Calculated properties

r²SCAN predicts that SrHg2Sn2 (C2/m) has an intensity reflection coefficient at 450 nm of 62 %, an intensity reflection coefficient at 550 nm of 59 %, an intensity reflection coefficient at 633 nm of 61 % and an intensity reflection coefficient at 650 nm of 61 %.